DFT results

Calculations on F_O–N_O in sinoite (disilicon dinitride oxide) (charge 0, Cs symmetry, atom: the defect's N, with 2 Si as neighbours) with r²SCAN yield a Si–N–Si valence angle of 140 deg.